Calculated properties

formula; case; theory; remark; result
a free-standing (001) film of 6 cation layers cut from polar orthorhombic (Pca21) HfO2; polar axis c, 1×2 cell, with 2 × (OH⁻ added on the positive face and H⁺ added on the negative face), doped with 2 La for Hf and 1 O vacancy per 52 Å² cell, dopants in the middle layers; LDA on r2SCAN+rVV10 geometries; "not checked against measurements; the doped film is only metastable"; reaction energy for La doping that consumes hexagonal La₂O₃ and yields monoclinic HfO₂ 0.02 eV per La
a free-standing (-111) film of 6 cation layers cut from monoclinic (P21/c) Hf0.5Zr0.5O2; Hf and Zr in alternate planes, bare, doped with 2 La for Hf and 1 O vacancy per 44 Å² cell, dopants in the second cation layer; r2SCAN on r2SCAN+rVV10 geometries; "not checked against measurements; includes a move of the O vacancy to the surface"; "reaction energy for La doping that consumes hexagonal La₂O₃ and yields monoclinic HfO₂ 0.695 eV per La; change in vacuum-level offset upon doping (face nearer the dopants minus far face) -0.04 eV"